Relaxed structures from a DFT study of the reaction O-H* + (O)2SiH2* → (O)3SiH* + H2 (later ligand exchange; following O-H* + SiH2Cl2 → O-SiH2Cl* + HCl and then O-H* + O-SiH2Cl* → (O)2SiH2* + HCl; the grafted Si is bonded to two O of the surface) on hydroxylated α-Al2O3(0001), with 15.3 bridging OH per nm²

They can include metastable forms, forms that only their symmetry keeps from distorting, and reference structures, such as a clean host or a free molecule. Many lattices were held, and may come from another functional. Learned potentials proposed many of the starting structures, and made any amorphous part.

A slab (49 Al, 21 H, 84 O and 1 Si atoms), relaxed in r2SCAN+rVV10 with the first 35 atoms held:
155
Lattice="12.5758 0 0 -6.2879 10.891 0 0 0 22.5" pbc="T T F"
Al 0.001 0 6
Al 8.085 1.556 6
Al 3.594 3.112 6
Al -0.897 4.668 6
Al 7.187 6.224 6
Al 2.696 7.78 6
Al -1.796 9.335 6
O 11.002 0.59 6.137
O 1.299 1.069 6.137
O 3.871 1.453 6.137
O 6.511 2.146 6.137
O 9.383 2.625 6.137
O -0.621 3.009 6.137
O 2.019 3.702 6.137
O 4.892 4.181 6.137
O 7.464 4.565 6.137
O -2.472 5.258 6.137
O 0.401 5.737 6.137
O 2.972 6.121 6.137
O 5.612 6.814 6.137
O -4.091 7.293 6.137
O -1.519 7.677 6.137
O 1.121 8.369 6.137
O 3.994 8.848 6.137
O 6.565 9.233 6.137
O -3.37 9.925 6.137
O -0.498 10.404 6.137
O 2.074 10.789 6.137
Al 5.391 1.038 7.002
Al 0.899 2.594 7.002
Al 8.984 4.149 7.002
Al 4.492 5.705 7.002
Al 0.001 7.261 7.002
Al -4.49 8.817 7.002
Al 3.594 10.373 7.002
Al 2.695 0.519 7.277
Al 10.78 2.073 7.279
Al 6.289 3.632 7.279
Al 1.799 5.187 7.279
Al -2.694 6.743 7.279
Al 5.39 8.297 7.281
Al 0.899 9.855 7.277
O 4.274 0.069 8.273
O 6.789 0.563 8.273
O 9.601 0.934 8.275
O -0.215 1.618 8.276
O 2.297 2.111 8.272
O 5.107 2.489 8.276
O 7.871 3.182 8.279
O 10.38 3.677 8.279
O 0.618 4.04 8.271
O 3.377 4.737 8.281
O 5.89 5.227 8.277
O 8.703 5.601 8.284
O -1.115 6.288 8.279
O 1.397 6.781 8.279
O 4.204 7.153 8.287
O 6.972 7.843 8.282
O -3.093 8.337 8.276
O -0.285 8.71 8.273
O 2.479 9.403 8.278
O 4.99 9.89 8.276
O -4.775 10.263 8.278
Al 8.09 1.559 9.146
Al 3.592 3.111 9.147
Al -0.887 4.664 9.14
Al -1.794 9.337 9.137
Al 6.288 10.884 9.149
Al 7.185 6.221 9.155
Al 2.691 7.783 9.162
Al 5.389 1.047 9.602
Al 0.897 2.585 9.603
Al 8.985 4.157 9.611
Al 4.482 5.708 9.615
Al -0.002 7.255 9.608
Al -4.496 8.813 9.61
Al 3.592 10.364 9.606
O 8.364 0.13 10.449
O -0.637 3.219 10.439
O 2.212 3.58 10.443
O 0.209 5.613 10.45
O -0.685 10.306 10.441
O 11.186 0.468 10.46
O 1.111 0.957 10.461
O 3.872 1.676 10.458
O 6.697 2.04 10.463
O 9.199 2.524 10.461
O 4.709 4.077 10.46
O 7.47 4.794 10.466
O -2.28 5.158 10.493
O 2.948 6.343 10.482
O 5.796 6.698 10.47
O 8.307 7.19 10.475
O -1.516 7.897 10.465
O 1.297 8.266 10.452
O 3.793 8.735 10.468
O 6.558 9.448 10.463
O -3.185 9.812 10.46
Al 2.697 0.518 11.381
Al 10.78 2.056 11.378
Al 6.292 3.637 11.388
Al 1.796 5.166 11.379
Al -2.673 6.751 11.403
Al 5.368 8.283 11.395
Al 0.909 9.87 11.353
Al 12.552 0.001 11.716
Al 8.064 1.585 11.714
Al 3.577 3.134 11.712
Al -0.922 4.651 11.698
Al 7.178 6.249 11.723
Al -1.813 9.363 11.691
Al 2.626 7.775 11.751
O 0.637 4.154 12.491
O -0.263 8.921 12.536
O 6.945 0.449 12.599
H 4.821 0.607 12.639
O 9.602 1.095 12.556
O -0.422 1.525 12.616
O 2.452 1.994 12.601
H 0.336 2.136 12.62
O 5.115 2.662 12.565
O 7.667 3.102 12.624
O -2.037 3.538 12.607
H 8.425 3.713 12.649
O 3.144 4.646 12.603
O 6.056 5.115 12.61
O 8.734 5.785 12.577
O 1.461 6.677 12.634
O 4.183 7.309 12.561
O 6.754 7.762 12.63
O -2.9 8.213 12.61
H 7.487 8.403 12.648
O 2.259 9.322 12.616
O 5.129 9.77 12.602
H 3.035 9.91 12.638
O -4.765 10.424 12.562
O -2.213 10.873 12.615
H 3.861 5.299 12.676
O -1.2 6.19 12.682
H 7.374 0.151 13.407
H 2.852 1.713 13.429
H -1.637 3.257 13.435
H 0.88 4.263 13.415
H 6.446 4.825 13.44
H -0.165 9.307 13.408
H 5.491 9.485 13.445
H 9.772 1.352 13.463
H 5.273 2.927 13.472
H 8.866 6.048 13.489
H 4.328 7.492 13.49
H -2.532 7.999 13.472
H -4.608 10.696 13.467
Si 0.118 6.63 13.56
H 0.334 5.518 14.549
H -0.12 7.727 14.532

A slab (49 Al, 21 H, 84 O and 1 Si atoms), relaxed in r2SCAN+rVV10 with the first 35 atoms held:
155
Lattice="12.5758 0 0 -6.2879 10.891 0 0 0 27.5" pbc="T T F"
Al 0.001 0 6
Al 8.085 1.556 6
Al 3.594 3.112 6
Al -0.897 4.668 6
Al 7.187 6.224 6
Al 2.696 7.78 6
Al -1.796 9.335 6
O 11.002 0.59 6.137
O 1.299 1.069 6.137
O 3.871 1.453 6.137
O 6.511 2.146 6.137
O 9.383 2.625 6.137
O -0.621 3.009 6.137
O 2.019 3.702 6.137
O 4.892 4.181 6.137
O 7.464 4.565 6.137
O -2.472 5.258 6.137
O 0.401 5.737 6.137
O 2.972 6.121 6.137
O 5.612 6.814 6.137
O -4.091 7.293 6.137
O -1.519 7.677 6.137
O 1.121 8.369 6.137
O 3.994 8.848 6.137
O 6.565 9.233 6.137
O -3.37 9.925 6.137
O -0.498 10.404 6.137
O 2.074 10.788 6.137
Al 5.39 1.038 7.002
Al 0.899 2.594 7.002
Al 8.984 4.149 7.002
Al 4.492 5.705 7.002
Al 0.001 7.261 7.002
Al -4.49 8.817 7.002
Al 3.594 10.373 7.002
Al 2.695 0.518 7.277
Al 10.779 2.075 7.28
Al 6.291 3.63 7.277
Al 1.797 5.189 7.278
Al -2.694 6.743 7.279
Al 5.39 8.298 7.28
Al 0.9 9.855 7.28
O 4.277 0.066 8.278
O 6.789 0.558 8.278
O 9.599 0.932 8.279
O -0.217 1.625 8.284
O 2.296 2.113 8.272
O 5.109 2.485 8.272
O 7.871 3.177 8.28
O 10.385 3.667 8.279
O 0.613 4.044 8.279
O 3.375 4.734 8.278
O 5.89 5.227 8.272
O 8.702 5.599 8.276
O -1.111 6.291 8.28
O 1.4 6.786 8.281
O 4.208 7.155 8.28
O 6.969 7.847 8.276
O -3.095 8.339 8.273
O -0.281 8.713 8.278
O 2.478 9.403 8.284
O 4.989 9.895 8.28
O -4.777 10.268 8.276
Al 3.599 3.105 9.136
Al 7.188 6.223 9.147
Al -1.798 9.334 9.148
Al 8.089 1.554 9.153
Al -0.9 4.667 9.156
Al 2.699 7.786 9.165
Al 6.286 10.888 9.154
Al 5.393 1.034 9.607
Al 0.89 2.585 9.603
Al 8.983 4.148 9.609
Al 4.497 5.706 9.6
Al -0.002 7.27 9.605
Al -4.499 8.822 9.604
Al 3.593 10.373 9.616
O 4.71 4.066 10.441
O 8.289 7.187 10.45
O -1.528 7.907 10.447
O 8.362 0.122 10.466
O 11.186 0.487 10.471
O 1.109 0.96 10.46
O 3.867 1.674 10.453
O 6.699 2.031 10.463
O 9.203 2.523 10.469
O -0.598 3.246 10.492
O 2.194 3.579 10.452
O 7.461 4.789 10.454
O -2.28 5.141 10.456
O 0.225 5.634 10.462
O 2.97 6.351 10.455
O 5.796 6.7 10.459
O 1.304 8.248 10.483
O 3.799 8.741 10.472
O 6.558 9.458 10.46
O -3.189 9.818 10.457
O -0.684 10.297 10.466
Al 1.823 5.179 11.3
Al 2.689 0.516 11.384
Al 10.789 2.089 11.402
Al 6.292 3.627 11.378
Al -2.714 6.742 11.355
Al 5.385 8.298 11.388
Al 0.903 9.85 11.39
Al 12.548 0.02 11.723
Al 8.068 1.575 11.722
Al 3.584 3.115 11.695
Al -0.894 4.71 11.739
Al 7.154 6.242 11.715
Al -1.827 9.361 11.714
Al 2.66 7.776 11.768
O 3.182 4.65 12.535
O 8.698 5.763 12.547
O 4.23 7.314 12.548
O 6.939 0.438 12.604
H 4.812 0.609 12.648
O 9.611 1.118 12.574
O -0.413 1.545 12.634
O 2.425 2.017 12.58
O 5.114 2.649 12.555
O 7.66 3.099 12.62
O -2.011 3.576 12.624
H 8.409 3.72 12.645
O 6.033 5.105 12.597
H 3.912 5.29 12.606
O -1.355 6.263 12.564
H -0.681 6.966 12.578
O 6.762 7.765 12.617
O -2.971 8.236 12.582
H 7.523 8.374 12.637
O -0.287 8.861 12.562
O 2.263 9.316 12.635
O 5.133 9.78 12.603
O -4.771 10.44 12.56
O -2.228 10.882 12.62
H 0.364 2.128 12.679
O 1.606 6.64 12.698
H 3.028 9.919 12.658
O 0.618 4.407 12.75
H 7.324 0.154 13.439
H 2.768 1.767 13.442
H -1.595 3.298 13.446
H 6.425 4.821 13.427
H -2.61 7.95 13.426
H 5.501 9.492 13.442
H 9.766 1.382 13.482
H 5.272 2.912 13.462
H 8.889 6.004 13.453
H 4.395 7.47 13.478
H -0.114 9.091 13.476
H -4.591 10.668 13.472
Si 1.148 5.548 13.821
H 0.054 6.089 14.667
H 2.168 5.079 14.786

A slab (49 Al, 21 H, 84 O and 1 Si atoms), relaxed in r2SCAN+rVV10 with the first 35 atoms held:
155
Lattice="12.5758 0 0 -6.2879 10.891 0 0 0 27.5" pbc="T T F"
Al 0.001 0 6
Al 8.085 1.556 6
Al 3.594 3.112 6
Al -0.897 4.668 6
Al 7.187 6.224 6
Al 2.696 7.78 6
Al -1.796 9.335 6
O 11.002 0.59 6.137
O 1.299 1.069 6.137
O 3.871 1.453 6.137
O 6.511 2.146 6.137
O 9.383 2.625 6.137
O -0.621 3.009 6.137
O 2.019 3.702 6.137
O 4.892 4.181 6.137
O 7.464 4.565 6.137
O -2.472 5.258 6.137
O 0.401 5.737 6.137
O 2.972 6.121 6.137
O 5.612 6.814 6.137
O -4.091 7.293 6.137
O -1.519 7.677 6.137
O 1.121 8.369 6.137
O 3.994 8.848 6.137
O 6.565 9.233 6.137
O -3.37 9.925 6.137
O -0.498 10.404 6.137
O 2.074 10.788 6.137
Al 5.39 1.038 7.002
Al 0.899 2.594 7.002
Al 8.984 4.149 7.002
Al 4.492 5.705 7.002
Al 0.001 7.261 7.002
Al -4.49 8.817 7.002
Al 3.594 10.373 7.002
Al 2.695 0.517 7.278
Al 10.779 2.074 7.28
Al 6.291 3.631 7.278
Al 1.797 5.189 7.278
Al -2.696 6.744 7.279
Al 5.391 8.298 7.281
Al 0.899 9.854 7.28
O 4.278 0.067 8.278
O 6.789 0.557 8.276
O 9.598 0.932 8.28
O -0.219 1.627 8.286
O 2.294 2.114 8.272
O 5.11 2.485 8.273
O 7.872 3.176 8.279
O 10.383 3.667 8.282
O 0.61 4.043 8.28
O 3.377 4.733 8.279
O 5.893 5.225 8.273
O 8.701 5.597 8.276
O -1.112 6.292 8.279
O 1.401 6.785 8.279
O 4.21 7.154 8.279
O 6.968 7.849 8.275
O -3.095 8.341 8.272
O -0.28 8.713 8.277
O 2.479 9.401 8.284
O 4.989 9.896 8.279
O -4.777 10.271 8.275
Al 8.086 1.553 9.149
Al 3.599 3.105 9.136
Al -0.903 4.672 9.15
Al 7.188 6.226 9.153
Al 2.702 7.783 9.163
Al -1.799 9.334 9.151
Al 6.287 10.889 9.156
Al 5.389 1.031 9.607
Al 0.887 2.588 9.604
Al 8.982 4.151 9.606
Al 4.504 5.703 9.602
Al -0.002 7.273 9.601
Al -4.499 8.826 9.607
Al 3.595 10.368 9.615
O 4.713 4.063 10.445
O 8.288 7.187 10.443
O -1.525 7.916 10.439
O 8.359 0.112 10.462
O 11.182 0.489 10.469
O 1.103 0.967 10.463
O 3.864 1.675 10.452
O 6.697 2.024 10.463
O 9.195 2.522 10.474
O -0.608 3.252 10.5
O 2.193 3.58 10.451
O 7.466 4.774 10.463
O -2.284 5.148 10.46
O 0.232 5.632 10.451
O 2.976 6.348 10.454
O 5.804 6.69 10.46
O 1.309 8.24 10.48
O 3.805 8.737 10.473
O 6.557 9.465 10.458
O -3.188 9.825 10.455
O -0.681 10.297 10.468
Al 1.829 5.18 11.299
Al 2.685 0.519 11.386
Al 10.778 2.091 11.388
Al 6.295 3.621 11.383
Al -2.713 6.776 11.362
Al 5.401 8.291 11.386
Al 0.903 9.83 11.388
Al 12.54 0.032 11.729
Al 8.051 1.534 11.715
Al 3.585 3.114 11.695
Al -0.883 4.731 11.721
Al 7.185 6.225 11.73
Al -1.822 9.372 11.724
Al 2.672 7.766 11.766
O 3.185 4.647 12.537
O -1.333 6.28 12.538
O 4.241 7.307 12.548
O 4.06 0.003 12.62
O 6.933 0.408 12.604
O 9.612 1.128 12.56
O -0.44 1.574 12.627
O 2.42 2.025 12.577
O 5.115 2.645 12.558
O 7.643 3.041 12.643
O -2.073 3.64 12.627
O 6.063 5.089 12.607
H 3.91 5.292 12.61
O 8.727 5.893 12.614
H -0.669 6.992 12.566
O 6.769 7.764 12.599
O -2.982 8.267 12.555
H 7.544 8.352 12.634
O -0.282 8.849 12.556
O 2.271 9.304 12.633
O 5.134 9.782 12.608
H 3.042 9.897 12.65
O -4.78 10.461 12.562
H 4.805 0.629 12.65
H 0.339 2.155 12.682
H 8.473 3.534 12.667
O 0.604 4.402 12.748
O 1.613 6.628 12.693
H 9.174 5.082 12.875
H 7.301 0.131 13.447
H 2.749 1.774 13.444
H 6.454 4.84 13.449
H -2.768 7.889 13.412
H 5.516 9.485 13.438
H 9.799 1.285 13.485
H 5.267 2.921 13.463
H -1.68 3.36 13.461
H 4.41 7.466 13.476
H -0.113 9.056 13.477
H -4.58 10.643 13.48
Si 1.131 5.548 13.819
H 0.037 6.107 14.652
H 2.136 5.063 14.789

A slab (49 Al, 21 H, 84 O and 1 Si atoms), relaxed in r2SCAN+rVV10 with the first 35 atoms held:
155
Lattice="12.5758 0 0 -6.2879 10.891 0 0 0 27.5" pbc="T T F"
Al 0.001 0 6
Al 8.085 1.556 6
Al 3.594 3.112 6
Al -0.897 4.668 6
Al 7.187 6.224 6
Al 2.696 7.78 6
Al -1.796 9.335 6
O 11.002 0.59 6.137
O 1.299 1.069 6.137
O 3.871 1.453 6.137
O 6.511 2.146 6.137
O 9.383 2.625 6.137
O -0.621 3.009 6.137
O 2.019 3.702 6.137
O 4.892 4.181 6.137
O 7.464 4.565 6.137
O -2.472 5.258 6.137
O 0.401 5.737 6.137
O 2.972 6.121 6.137
O 5.612 6.814 6.137
O -4.091 7.293 6.137
O -1.519 7.677 6.137
O 1.121 8.369 6.137
O 3.994 8.848 6.137
O 6.565 9.233 6.137
O -3.37 9.925 6.137
O -0.498 10.404 6.137
O 2.074 10.788 6.137
Al 5.39 1.038 7.002
Al 0.899 2.594 7.002
Al 8.984 4.149 7.002
Al 4.492 5.705 7.002
Al 0.001 7.261 7.002
Al -4.49 8.817 7.002
Al 3.594 10.373 7.002
Al 2.696 0.517 7.279
Al 10.779 2.071 7.279
Al 6.289 3.632 7.281
Al 1.801 5.188 7.276
Al -2.697 6.746 7.279
Al 5.391 8.297 7.282
Al 0.898 9.855 7.28
O 4.274 0.07 8.275
O 6.788 0.562 8.272
O 9.599 0.933 8.278
O -0.218 1.62 8.283
O 2.293 2.114 8.277
O 5.107 2.49 8.275
O 7.873 3.179 8.28
O 10.383 3.673 8.283
O 0.614 4.038 8.27
O 3.375 4.734 8.282
O 5.893 5.225 8.278
O 8.703 5.598 8.284
O -1.116 6.291 8.271
O 1.399 6.782 8.276
O 4.208 7.151 8.281
O 6.973 7.845 8.28
O -3.091 8.339 8.278
O -0.284 8.71 8.276
O 2.479 9.401 8.279
O 4.989 9.892 8.275
O -4.775 10.266 8.276
Al 3.596 3.11 9.148
Al -0.888 4.675 9.116
Al 8.084 1.554 9.151
Al 7.188 6.225 9.163
Al 2.698 7.781 9.16
Al -1.795 9.34 9.156
Al 6.288 10.878 9.154
Al 5.384 1.043 9.607
Al 0.893 2.576 9.6
Al 8.979 4.152 9.607
Al 4.498 5.707 9.612
Al 0.002 7.267 9.599
Al -4.49 8.819 9.615
Al 3.588 10.36 9.609
O 0.216 5.613 10.427
O -0.69 10.308 10.445
O 8.356 0.121 10.451
O 11.183 0.467 10.464
O 1.103 0.956 10.462
O 3.861 1.688 10.457
O 6.693 2.036 10.463
O 9.193 2.521 10.47
O -0.631 3.219 10.467
O 2.183 3.583 10.46
O 4.705 4.074 10.46
O 7.474 4.779 10.472
O -2.283 5.165 10.481
O 2.961 6.345 10.467
O 5.81 6.687 10.468
O 8.307 7.188 10.466
O -1.507 7.893 10.463
O 1.301 8.258 10.463
O 3.809 8.729 10.461
O 6.561 9.453 10.46
O -3.18 9.818 10.461
Al 1.818 5.167 11.34
Al 2.692 0.526 11.387
Al 10.764 2.045 11.375
Al 6.293 3.629 11.395
Al -2.675 6.789 11.4
Al 5.396 8.277 11.393
Al 0.895 9.856 11.391
Al -0.941 4.64 11.639
Al 12.55 0.012 11.727
Al 8.041 1.535 11.723
Al 3.574 3.138 11.719
Al 7.216 6.229 11.743
Al 2.661 7.789 11.745
Al -1.801 9.394 11.733
O 9.604 1.1 12.548
O 4.051 0.022 12.611
O 6.904 0.43 12.578
O -0.441 1.557 12.616
O 2.398 2.034 12.57
O 5.106 2.668 12.569
O 7.647 3.045 12.646
O 10.478 3.586 12.608
O 3.146 4.663 12.58
O 6.087 5.101 12.614
H 3.861 5.319 12.646
O 8.781 5.895 12.625
O 1.495 6.709 12.636
O 4.209 7.301 12.553
O 6.771 7.757 12.611
H -0.127 8.035 12.557
O -2.908 8.241 12.58
H 7.524 8.373 12.647
O -0.271 8.984 12.6
O 2.286 9.328 12.6
O 5.14 9.769 12.605
H 3.054 9.923 12.616
O -4.767 10.445 12.559
H 4.804 0.637 12.66
H 0.346 2.129 12.666
H 8.483 3.526 12.663
O 0.546 4.427 12.702
O -1.161 6.199 12.695
H 9.191 5.067 12.892
H 7.147 0.06 13.431
H -1.677 3.298 13.427
Si 0.307 5.912 13.379
H 5.507 9.478 13.445
H 9.785 1.241 13.477
H 2.686 1.805 13.457
H 5.265 2.915 13.481
H 6.45 4.845 13.466
H 4.349 7.485 13.483
H -2.672 7.944 13.462
H -4.543 10.604 13.476
H 0.305 6.022 14.844
H -1.217 8.961 14.987
H -1.542 8.761 15.63

A slab (49 Al, 19 H, 84 O and 1 Si atoms), relaxed in r2SCAN+rVV10 with the first 35 atoms held:
153
Lattice="12.5758 0 0 -6.2879 10.891 0 0 0 27.5" pbc="T T F"
Al 0.001 0 6
Al 8.085 1.556 6
Al 3.594 3.112 6
Al -0.897 4.668 6
Al 7.187 6.224 6
Al 2.696 7.78 6
Al -1.796 9.335 6
O 11.002 0.59 6.137
O 1.299 1.069 6.137
O 3.871 1.453 6.137
O 6.511 2.146 6.137
O 9.383 2.625 6.137
O -0.621 3.009 6.137
O 2.019 3.702 6.137
O 4.892 4.181 6.137
O 7.464 4.565 6.137
O -2.472 5.258 6.137
O 0.401 5.737 6.137
O 2.972 6.121 6.137
O 5.612 6.814 6.137
O -4.091 7.293 6.137
O -1.519 7.677 6.137
O 1.121 8.369 6.137
O 3.994 8.848 6.137
O 6.565 9.233 6.137
O -3.37 9.925 6.137
O -0.498 10.404 6.137
O 2.074 10.788 6.137
Al 5.39 1.038 7.002
Al 0.899 2.594 7.002
Al 8.984 4.149 7.002
Al 4.492 5.705 7.002
Al 0.001 7.261 7.002
Al -4.49 8.817 7.002
Al 3.594 10.373 7.002
Al 2.695 0.517 7.279
Al 10.776 2.073 7.279
Al 6.292 3.629 7.28
Al 1.797 5.188 7.271
Al -2.696 6.743 7.279
Al 5.392 8.298 7.279
Al 0.9 9.858 7.279
O 4.277 0.071 8.282
O 6.788 0.559 8.279
O 9.598 0.931 8.278
O -0.217 1.62 8.282
O 2.295 2.112 8.275
O 5.11 2.489 8.279
O 7.869 3.177 8.28
O 10.38 3.665 8.277
O 0.611 4.045 8.282
O 3.375 4.73 8.281
O 5.891 5.224 8.279
O 8.703 5.597 8.279
O -1.117 6.293 8.274
O 1.402 6.785 8.281
O 4.21 7.156 8.27
O 6.975 7.845 8.275
O -3.091 8.341 8.274
O -0.282 8.715 8.279
O 2.476 9.405 8.28
O 4.989 9.892 8.278
O -4.774 10.267 8.274
Al 3.604 3.097 9.15
Al 8.086 1.556 9.157
Al -0.919 4.665 9.152
Al 7.198 6.225 9.161
Al 2.707 7.797 9.153
Al -1.802 9.341 9.154
Al 6.289 10.879 9.153
Al 5.395 1.037 9.62
Al 0.877 2.567 9.594
Al 8.974 4.148 9.622
Al 4.525 5.703 9.591
Al -0.017 7.292 9.591
Al -4.491 8.813 9.609
Al 3.592 10.377 9.618
O 2.196 3.571 10.44
O 0.193 5.642 10.425
O 2.995 6.347 10.429
O 5.803 6.716 10.443
O 8.361 0.119 10.464
O 11.189 0.482 10.469
O 1.113 0.958 10.459
O 3.87 1.681 10.469
O 6.69 2.038 10.471
O 9.203 2.517 10.464
O -0.603 3.242 10.483
O 4.671 4.083 10.48
O 7.455 4.786 10.462
O -2.279 5.136 10.469
O 8.301 7.183 10.459
O -1.526 7.904 10.455
O 1.311 8.232 10.481
O 3.801 8.738 10.467
O 6.565 9.46 10.452
O -3.182 9.814 10.46
O -0.678 10.292 10.467
Al 1.792 5.197 11.071
Al 2.698 0.509 11.383
Al 10.784 2.08 11.404
Al 6.277 3.639 11.425
Al -2.7 6.735 11.387
Al 5.398 8.302 11.375
Al 0.913 9.843 11.395
Al 12.554 0.019 11.722
Al 8.062 1.584 11.725
Al 3.563 3.135 11.747
Al 7.16 6.227 11.738
Al -1.812 9.352 11.722
Al -0.893 4.691 11.759
Al 2.674 7.753 11.766
O 8.709 5.756 12.549
O 4.253 7.309 12.548
O 6.941 0.431 12.598
O 9.605 1.108 12.571
O -0.415 1.537 12.631
O 2.427 1.98 12.597
O 5.091 2.681 12.606
O 7.648 3.095 12.614
O -2.013 3.557 12.628
O 6.032 5.111 12.602
H 5.134 5.479 12.648
O -1.322 6.235 12.602
H -0.596 6.883 12.63
O 6.769 7.771 12.606
O -2.952 8.227 12.594
H 7.533 8.375 12.628
O -0.269 8.857 12.563
O 2.272 9.289 12.636
O 5.139 9.776 12.6
O -4.766 10.425 12.553
O -2.217 10.874 12.622
H 4.82 0.604 12.664
H 0.351 2.134 12.68
H 8.365 3.745 12.686
O 0.621 4.317 12.701
O 3.103 4.597 12.712
O 1.618 6.573 12.661
H 3.035 9.894 12.667
H 2.823 1.698 13.426
H -2.598 7.939 13.439
H 5.53 9.482 13.427
H 7.304 0.179 13.451
H 9.758 1.376 13.478
H 5.299 3.091 13.451
H -1.605 3.281 13.454
Si 1.78 5.163 13.463
H 8.84 5.935 13.481
H 4.394 7.545 13.466
H -0.095 9.1 13.474
H -4.588 10.652 13.466
H 1.777 5.189 14.933

A slab (49 Al, 19 H, 84 O and 1 Si atoms), relaxed in r2SCAN+rVV10 with the first 35 atoms held:
153
Lattice="12.5758 0 0 -6.2879 10.891 0 0 0 27.5" pbc="T T F"
Al 0.001 0 6
Al 8.085 1.556 6
Al 3.594 3.112 6
Al -0.897 4.668 6
Al 7.187 6.224 6
Al 2.696 7.78 6
Al -1.796 9.335 6
O 11.002 0.59 6.137
O 1.299 1.069 6.137
O 3.871 1.453 6.137
O 6.511 2.146 6.137
O 9.383 2.625 6.137
O -0.621 3.009 6.137
O 2.019 3.702 6.137
O 4.892 4.181 6.137
O 7.464 4.565 6.137
O -2.472 5.258 6.137
O 0.401 5.737 6.137
O 2.972 6.121 6.137
O 5.612 6.814 6.137
O -4.091 7.293 6.137
O -1.519 7.677 6.137
O 1.121 8.369 6.137
O 3.994 8.848 6.137
O 6.565 9.233 6.137
O -3.37 9.925 6.137
O -0.498 10.404 6.137
O 2.074 10.788 6.137
Al 5.39 1.038 7.002
Al 0.899 2.594 7.002
Al 8.984 4.149 7.002
Al 4.492 5.705 7.002
Al 0.001 7.261 7.002
Al -4.49 8.817 7.002
Al 3.594 10.373 7.002
Al 2.694 0.517 7.28
Al 10.777 2.072 7.28
Al 6.292 3.629 7.279
Al 1.797 5.188 7.272
Al -2.695 6.744 7.278
Al 5.391 8.299 7.28
Al 0.9 9.858 7.279
O 4.276 0.072 8.281
O 6.787 0.561 8.279
O 9.598 0.932 8.279
O -0.218 1.62 8.283
O 2.294 2.112 8.277
O 5.111 2.49 8.281
O 7.869 3.177 8.282
O 10.38 3.664 8.278
O 0.611 4.044 8.283
O 3.378 4.726 8.281
O 5.892 5.223 8.279
O 8.703 5.596 8.276
O -1.118 6.293 8.273
O 1.401 6.784 8.28
O 4.213 7.155 8.271
O 6.974 7.845 8.275
O -3.092 8.342 8.272
O -0.283 8.716 8.277
O 2.476 9.405 8.279
O 4.988 9.893 8.277
O -4.776 10.267 8.277
Al 7.198 6.226 9.149
Al 8.088 1.553 9.157
Al 3.603 3.096 9.152
Al -0.918 4.664 9.152
Al 2.708 7.797 9.159
Al -1.802 9.342 9.151
Al 6.285 10.878 9.161
Al 5.392 1.038 9.618
Al 0.876 2.566 9.598
Al 8.977 4.145 9.618
Al 4.526 5.705 9.591
Al -0.014 7.292 9.588
Al -4.496 8.82 9.609
Al 3.593 10.373 9.621
O 2.195 3.579 10.446
O 0.186 5.638 10.422
O 2.994 6.34 10.413
O 8.312 7.183 10.448
O 8.358 0.122 10.463
O 11.188 0.481 10.47
O 1.111 0.956 10.464
O 3.868 1.687 10.467
O 6.69 2.04 10.474
O 9.198 2.519 10.471
O -0.606 3.239 10.486
O 4.678 4.088 10.489
O 7.458 4.789 10.462
O -2.281 5.135 10.468
O 5.81 6.703 10.453
O -1.523 7.906 10.45
O 1.31 8.229 10.478
O 3.797 8.737 10.463
O 6.559 9.454 10.457
O -3.182 9.816 10.459
O -0.678 10.295 10.465
Al 1.789 5.212 11.066
Al 2.695 0.514 11.384
Al 10.783 2.073 11.406
Al 6.28 3.641 11.404
Al -2.686 6.738 11.375
Al 5.382 8.29 11.405
Al 0.917 9.838 11.389
Al 12.548 0.002 11.737
Al 8.058 1.579 11.729
Al 7.187 6.255 11.71
Al -1.811 9.356 11.718
Al 3.558 3.152 11.755
Al -0.896 4.683 11.763
Al 2.686 7.749 11.78
O 6.94 0.431 12.607
H 4.827 0.599 12.65
O 9.599 1.109 12.572
O -0.423 1.53 12.635
O 2.429 1.985 12.597
O 5.1 2.678 12.585
O 7.646 3.105 12.629
O -2.027 3.554 12.626
O 6.026 5.151 12.586
O 8.718 5.762 12.555
O -1.319 6.234 12.597
O 1.601 6.553 12.622
H -0.588 6.876 12.622
O 4.243 7.355 12.586
O 6.791 7.774 12.598
O -2.943 8.226 12.592
H 7.536 8.399 12.619
O -0.27 8.858 12.56
O 2.264 9.29 12.626
O 5.112 9.77 12.585
O -4.762 10.425 12.553
O -2.216 10.877 12.621
H 0.341 2.13 12.686
H 8.395 3.726 12.663
O 0.598 4.301 12.728
O 3.093 4.602 12.73
H 4.479 6.42 12.7
H 3.044 9.873 12.671
H 7.332 0.152 13.44
H 2.807 1.692 13.431
H -2.568 7.944 13.43
H 5.358 9.406 13.44
H 9.769 1.352 13.482
H 5.276 2.938 13.49
H -1.618 3.281 13.453
H 6.34 4.921 13.464
Si 1.759 5.163 13.466
H 8.882 6.02 13.463
H -0.09 9.099 13.469
H -4.593 10.621 13.475
H 1.756 5.223 14.934
